First-principles data

formula	system	theory	remark	result
gas-phase abstraction from WO2Cl2 by SiH3 to form WO2Cl and SiH3Cl	-	transition-state theory with Eckart tunneling on PBE0-D3(BJ)//ωB97X-D3(BJ)	not checked against measurements; overstated, as the saddle lies below the reactants; strong spin-orbit coupling is left out	log10 of the rate constant in cm³ molecule⁻¹ s⁻¹ (100 °C, high-pressure limit) -11.6; log10 of the rate constant in cm³ molecule⁻¹ s⁻¹ (200 °C, high-pressure limit) -12.0; log10 of the rate constant in cm³ molecule⁻¹ s⁻¹ (300 °C, high-pressure limit) -12.2; log10 of the rate constant in cm³ molecule⁻¹ s⁻¹ (400 °C, high-pressure limit) -12.4
the gas-phase reaction HfI4 + cyclo[OSiH2OSiH2OSiH2] → Hf(OSiH2OSiH2OSiH2I)I3	second reactant: a molecular model of a siloxane ring of three Si; surface modeled: silica	transition-state theory with Eckart tunneling on PBE0-D3(BJ)//ωB97X-D3(BJ)	not checked against measurements	log10 of the rate constant in cm³ molecule⁻¹ s⁻¹ (100 °C, high-pressure limit) -22.3; log10 of the rate constant in cm³ molecule⁻¹ s⁻¹ (200 °C, high-pressure limit) -20.7; log10 of the rate constant in cm³ molecule⁻¹ s⁻¹ (300 °C, high-pressure limit) -19.6; log10 of the rate constant in cm³ molecule⁻¹ s⁻¹ (400 °C, high-pressure limit) -18.8
the gas-phase abstraction SiHCl3 + CH3 → SiCl3 + CH4	-	transition-state theory with Eckart tunneling on ωB97M-V//ωB97X-D3(BJ)	-	log10 of the rate constant in cm³ molecule⁻¹ s⁻¹ (100 °C, high-pressure limit) -15.7; log10 of the rate constant in cm³ molecule⁻¹ s⁻¹ (200 °C, high-pressure limit) -15.0; log10 of the rate constant in cm³ molecule⁻¹ s⁻¹ (300 °C, high-pressure limit) -14.6; log10 of the rate constant in cm³ molecule⁻¹ s⁻¹ (400 °C, high-pressure limit) -14.2
vapor-phase ligand metathesis of MoF6 with AlH3 giving MoHF5 and AlH2F	-	transition-state theory with Eckart tunneling on PBE0-D3(BJ)//ωB97X-D3(BJ)	not checked against measurements; overstated, as the saddle lies below the reactants	log10 of the rate constant in cm³ molecule⁻¹ s⁻¹ (100 °C, high-pressure limit) -12.0; log10 of the rate constant in cm³ molecule⁻¹ s⁻¹ (200 °C, high-pressure limit) -12.1; log10 of the rate constant in cm³ molecule⁻¹ s⁻¹ (300 °C, high-pressure limit) -12.1; log10 of the rate constant in cm³ molecule⁻¹ s⁻¹ (400 °C, high-pressure limit) -12.1
gas-phase ligand exchange Pt(acac)2 + Si2H6 → PtH(acac) + CH3C(O)CHC(CH3)OSiH2SiH3	acac: acetylacetonate	transition-state theory with Eckart tunneling on PBE0-D3(BJ)//ωB97X-D3(BJ)	not checked against measurements	log10 of the rate constant in cm³ molecule⁻¹ s⁻¹ (100 °C, high-pressure limit) -26.9; log10 of the rate constant in cm³ molecule⁻¹ s⁻¹ (200 °C, high-pressure limit) -24.1; log10 of the rate constant in cm³ molecule⁻¹ s⁻¹ (300 °C, high-pressure limit) -22.4; log10 of the rate constant in cm³ molecule⁻¹ s⁻¹ (400 °C, high-pressure limit) -21.1
gas-phase reaction Hf(CH3)2Cp2 + Si(NH2)4 → Hf(NHSi(NH2)3)(CH3)Cp2 + CH4	second reactant: a molecular model of an amino group; surface modeled: silicon nitride	transition-state theory with Eckart tunneling on PW6B95-D3(BJ)//ωB97X-D3(BJ)	not checked against measurements	log10 of the rate constant in cm³ molecule⁻¹ s⁻¹ (100 °C, high-pressure limit) -24.1; log10 of the rate constant in cm³ molecule⁻¹ s⁻¹ (200 °C, high-pressure limit) -22.6; log10 of the rate constant in cm³ molecule⁻¹ s⁻¹ (300 °C, high-pressure limit) -21.7; log10 of the rate constant in cm³ molecule⁻¹ s⁻¹ (400 °C, high-pressure limit) -20.9
gas-phase ligand exchange via proton transfer MoCl5 + (CH3)3CNH2 → Mo((CH3)3CNH)Cl4 + HCl	-	transition-state theory with Eckart tunneling on ωB97M-V//ωB97X-D3(BJ)	this method missed its lab check on rates	log10 of the rate constant in cm³ molecule⁻¹ s⁻¹ (100 °C, high-pressure limit) -18.3; log10 of the rate constant in cm³ molecule⁻¹ s⁻¹ (200 °C, high-pressure limit) -17.7; log10 of the rate constant in cm³ molecule⁻¹ s⁻¹ (300 °C, high-pressure limit) -17.3; log10 of the rate constant in cm³ molecule⁻¹ s⁻¹ (400 °C, high-pressure limit) -17.0
vapor-phase ligand metathesis of RuCl2(CO)3 with AlH3 giving RuHCl(CO)3 and AlH2Cl	-	transition-state theory with Eckart tunneling on PW6B95-D3(BJ)//ωB97X-D3(BJ)	not checked against measurements; in ωB97M-V at 300 °C it's limited by collisions, so only an upper bound; overstated, as the saddle lies below the reactants; the pair may be trapped as a complex	log10 of the rate constant in cm³ molecule⁻¹ s⁻¹ (100 °C, high-pressure limit) -9.4; log10 of the rate constant in cm³ molecule⁻¹ s⁻¹ (200 °C, high-pressure limit) -9.3; log10 of the rate constant in cm³ molecule⁻¹ s⁻¹ (300 °C, high-pressure limit) -9.3; log10 of the rate constant in cm³ molecule⁻¹ s⁻¹ (400 °C, high-pressure limit) -9.2
addition reaction MoO2Br2 + SiH4 → Mo(SiH3O)(OH)Br2 in the gas phase	-	transition-state theory with Eckart tunneling on PW6B95-D3(BJ)//ωB97X-D3(BJ)	not checked against measurements; needs a change of spin, so may be far slower; may be far slower at low pressure; a path in another spin may be far faster	log10 of the rate constant in cm³ molecule⁻¹ s⁻¹ (100 °C, singlet path, high-pressure limit) -35.9; log10 of the rate constant in cm³ molecule⁻¹ s⁻¹ (200 °C, singlet path, high-pressure limit) -31.3; log10 of the rate constant in cm³ molecule⁻¹ s⁻¹ (300 °C, singlet path, high-pressure limit) -28.3; log10 of the rate constant in cm³ molecule⁻¹ s⁻¹ (400 °C, singlet path, high-pressure limit) -26.0
addition reaction CrO2Cl2 + CH3OH → CrO(CH3O)(OH)Cl2 in the gas phase	-	transition-state theory with Eckart tunneling on PBE0-D3(BJ)//ωB97X-D3(BJ)	not checked against measurements; may be far slower at low pressure	log10 of the rate constant in cm³ molecule⁻¹ s⁻¹ (100 °C, high-pressure limit) -31.3; log10 of the rate constant in cm³ molecule⁻¹ s⁻¹ (200 °C, high-pressure limit) -27.8; log10 of the rate constant in cm³ molecule⁻¹ s⁻¹ (300 °C, high-pressure limit) -25.5; log10 of the rate constant in cm³ molecule⁻¹ s⁻¹ (400 °C, high-pressure limit) -23.8
the gas-phase reaction MoCl5 + SiF(OSiH3)3 → MoCl4F + SiCl(OSiH3)3	second reactant: a molecular model of a fluoride; surface modeled: silica	transition-state theory with Eckart tunneling on PBE0-D3(BJ)//ωB97X-D3(BJ)	not checked against measurements	log10 of the rate constant in cm³ molecule⁻¹ s⁻¹ (100 °C, high-pressure limit) -28.5; log10 of the rate constant in cm³ molecule⁻¹ s⁻¹ (200 °C, high-pressure limit) -26.0; log10 of the rate constant in cm³ molecule⁻¹ s⁻¹ (300 °C, high-pressure limit) -24.3; log10 of the rate constant in cm³ molecule⁻¹ s⁻¹ (400 °C, high-pressure limit) -23.1
gas-phase reaction Hf(CH3O)3Cp + Si(OH)(NH2)3 → Hf(OSi(NH2)3)(CH3O)2Cp + CH3OH	second reactant: a molecular model of a silanol on nitride; surface modeled: silicon nitride	transition-state theory with Eckart tunneling on ωB97M-V//ωB97X-D3(BJ)	not checked against measurements; overstated, as the saddle lies below the reactants	log10 of the rate constant in cm³ molecule⁻¹ s⁻¹ (100 °C, high-pressure limit) -13.0; log10 of the rate constant in cm³ molecule⁻¹ s⁻¹ (200 °C, high-pressure limit) -13.9; log10 of the rate constant in cm³ molecule⁻¹ s⁻¹ (300 °C, high-pressure limit) -14.5; log10 of the rate constant in cm³ molecule⁻¹ s⁻¹ (400 °C, high-pressure limit) -14.9
addition reaction MoO2Cl2 + BCl3 → MoO(BCl2O)Cl3 in the gas phase	-	transition-state theory with Eckart tunneling on CCSD(T)//ωB97X-D3(BJ)	not checked against measurements; part of the path wasn't followed, so the barrier may be higher; may be far slower at low pressure; its basis overbinds saddles with such heavy atoms, so the barrier is probably too low	log10 of the rate constant in cm³ molecule⁻¹ s⁻¹ (100 °C, high-pressure limit) -17.2; log10 of the rate constant in cm³ molecule⁻¹ s⁻¹ (200 °C, high-pressure limit) -16.8; log10 of the rate constant in cm³ molecule⁻¹ s⁻¹ (300 °C, high-pressure limit) -16.5; log10 of the rate constant in cm³ molecule⁻¹ s⁻¹ (400 °C, high-pressure limit) -16.2
gas-phase oxidative addition Ru(cod)(CO)2 + NH3 → RuH(NH2)(cod)(CO)2	cod: 1,5-cyclooctadiene	transition-state theory with Eckart tunneling on PBE0-D3(BJ)//ωB97X-D3(BJ)	the same calculation in ωB97M-V missed its lab check on rates; may be far slower at low pressure	log10 of the rate constant in cm³ molecule⁻¹ s⁻¹ (100 °C, high-pressure limit) -25.6; log10 of the rate constant in cm³ molecule⁻¹ s⁻¹ (200 °C, high-pressure limit) -23.2; log10 of the rate constant in cm³ molecule⁻¹ s⁻¹ (300 °C, high-pressure limit) -21.6; log10 of the rate constant in cm³ molecule⁻¹ s⁻¹ (400 °C, high-pressure limit) -20.4
bimolecular metathesis of gaseous Si(CH3)3(N(CH3)2) and Zn(C2H5)2 to gaseous Si(CH2CH3)(CH3)2(N(CH3)2) and Zn(C2H5)(CH3)	-	transition-state theory with Eckart tunneling on ωB97M-V//ωB97X-D3(BJ)	not checked against measurements	log10 of the rate constant in cm³ molecule⁻¹ s⁻¹ (100 °C, high-pressure limit) -39.4; log10 of the rate constant in cm³ molecule⁻¹ s⁻¹ (200 °C, high-pressure limit) -34.8; log10 of the rate constant in cm³ molecule⁻¹ s⁻¹ (300 °C, high-pressure limit) -31.7; log10 of the rate constant in cm³ molecule⁻¹ s⁻¹ (400 °C, high-pressure limit) -29.6
gas-phase ligand exchange Ru(acac)2(CO)2 + SiH2Cl2 → Ru(acac)Cl(CO)2 + SiH2ClOC(CH3)(CHC(CH3)(O))	acac: acetylacetonate	transition-state theory with Eckart tunneling on r2SCAN-D4//ωB97X-D3(BJ) (ωB97X-V for some structures)	not checked against measurements	log10 of the rate constant in cm³ molecule⁻¹ s⁻¹ (100 °C, high-pressure limit) -29.1; log10 of the rate constant in cm³ molecule⁻¹ s⁻¹ (200 °C, high-pressure limit) -26.2; log10 of the rate constant in cm³ molecule⁻¹ s⁻¹ (300 °C, high-pressure limit) -24.3; log10 of the rate constant in cm³ molecule⁻¹ s⁻¹ (400 °C, high-pressure limit) -23.0
the gas-phase oxidative addition RhH(CO)3 + HCl → RhH2Cl(CO)3	-	transition-state theory with Eckart tunneling on PW6B95-D3(BJ)//ωB97X-D3(BJ)	the same calculation in ωB97M-V missed its lab check on rates; may be far slower at low pressure	log10 of the rate constant in cm³ molecule⁻¹ s⁻¹ (100 °C, high-pressure limit) -20.9; log10 of the rate constant in cm³ molecule⁻¹ s⁻¹ (200 °C, high-pressure limit) -19.2; log10 of the rate constant in cm³ molecule⁻¹ s⁻¹ (300 °C, high-pressure limit) -18.1; log10 of the rate constant in cm³ molecule⁻¹ s⁻¹ (400 °C, high-pressure limit) -17.3
gas-phase abstraction Ir(acac)(cod) + OH → Ir(CH3C(O)CHC(CH2)O)(cod) + H2O	acac: acetylacetonate, cod: 1,5-cyclooctadiene	transition-state theory with Eckart tunneling on r2SCAN-D4//ωB97X-D3(BJ)	not checked against measurements; part of the path wasn't followed, so the barrier may be higher; overstated, as the saddle lies below the reactants	log10 of the rate constant in cm³ molecule⁻¹ s⁻¹ (100 °C, high-pressure limit) -9.3; log10 of the rate constant in cm³ molecule⁻¹ s⁻¹ (200 °C, high-pressure limit) -9.5; log10 of the rate constant in cm³ molecule⁻¹ s⁻¹ (300 °C, high-pressure limit) -10.0; log10 of the rate constant in cm³ molecule⁻¹ s⁻¹ (400 °C, high-pressure limit) -10.5
reaction of MoO2F2 with CH3OH to form MoO2(CH3O)F and HF in the gas phase	-	transition-state theory with Eckart tunneling on ωB97M-V//ωB97X-D3(BJ)	this method missed its lab check on rates	log10 of the rate constant in cm³ molecule⁻¹ s⁻¹ (100 °C, high-pressure limit) -15.8; log10 of the rate constant in cm³ molecule⁻¹ s⁻¹ (200 °C, high-pressure limit) -15.5; log10 of the rate constant in cm³ molecule⁻¹ s⁻¹ (300 °C, high-pressure limit) -15.3; log10 of the rate constant in cm³ molecule⁻¹ s⁻¹ (400 °C, high-pressure limit) -15.1
gas-phase ligand exchange via proton transfer MoF6 + (CH3)3CNH2 → Mo((CH3)3CNH)F5 + HF	-	transition-state theory with Eckart tunneling on PW6B95-D3(BJ)//ωB97X-D3(BJ)	the same calculation in ωB97M-V missed its lab check on rates	log10 of the rate constant in cm³ molecule⁻¹ s⁻¹ (100 °C, high-pressure limit) -23.7; log10 of the rate constant in cm³ molecule⁻¹ s⁻¹ (200 °C, high-pressure limit) -21.9; log10 of the rate constant in cm³ molecule⁻¹ s⁻¹ (300 °C, high-pressure limit) -20.7; log10 of the rate constant in cm³ molecule⁻¹ s⁻¹ (400 °C, high-pressure limit) -19.9
the gas-phase ligand exchange IrF6 + TiCl4 → IrClF5 + TiCl3F	-	transition-state theory with Eckart tunneling on PW6B95-D3(BJ)//ωB97X-D3(BJ)	not checked against measurements; strong spin-orbit coupling is left out	log10 of the rate constant in cm³ molecule⁻¹ s⁻¹ (100 °C, high-pressure limit) -23.6; log10 of the rate constant in cm³ molecule⁻¹ s⁻¹ (200 °C, high-pressure limit) -21.4; log10 of the rate constant in cm³ molecule⁻¹ s⁻¹ (300 °C, high-pressure limit) -20.0; log10 of the rate constant in cm³ molecule⁻¹ s⁻¹ (400 °C, high-pressure limit) -19.0
the gas-phase ligand exchange BBr3 + AlCl3 → BBr2Cl + AlBrCl2	-	transition-state theory with Eckart tunneling on PBE0-D3(BJ)//ωB97X-D3(BJ)	not checked against measurements; overstated, as the saddle lies below the reactants	log10 of the rate constant in cm³ molecule⁻¹ s⁻¹ (100 °C, high-pressure limit) -10.9; log10 of the rate constant in cm³ molecule⁻¹ s⁻¹ (200 °C, high-pressure limit) -11.7; log10 of the rate constant in cm³ molecule⁻¹ s⁻¹ (300 °C, high-pressure limit) -12.3; log10 of the rate constant in cm³ molecule⁻¹ s⁻¹ (400 °C, high-pressure limit) -12.6
reaction of WF6 with N2H4 to form W(NH2NH)F5 and HF in the gas phase	-	transition-state theory with Eckart tunneling on ωB97M-V//ωB97X-D3(BJ)	this method missed its lab check on rates	log10 of the rate constant in cm³ molecule⁻¹ s⁻¹ (100 °C, high-pressure limit) -24.9; log10 of the rate constant in cm³ molecule⁻¹ s⁻¹ (200 °C, high-pressure limit) -22.6; log10 of the rate constant in cm³ molecule⁻¹ s⁻¹ (300 °C, high-pressure limit) -21.0; log10 of the rate constant in cm³ molecule⁻¹ s⁻¹ (400 °C, high-pressure limit) -19.9
reaction of Ni(CH2CHCH2)2 with N2H4 to form Ni(CH2CHCH2)(NH2NH) and CH3CHCH2 in the gas phase	-	transition-state theory with Eckart tunneling on r2SCAN-D4//ωB97X-D3(BJ)	the same calculation in ωB97M-V missed its lab check on rates	log10 of the rate constant in cm³ molecule⁻¹ s⁻¹ (100 °C, high-pressure limit) -19.7; log10 of the rate constant in cm³ molecule⁻¹ s⁻¹ (200 °C, high-pressure limit) -18.5; log10 of the rate constant in cm³ molecule⁻¹ s⁻¹ (300 °C, high-pressure limit) -17.7; log10 of the rate constant in cm³ molecule⁻¹ s⁻¹ (400 °C, high-pressure limit) -17.1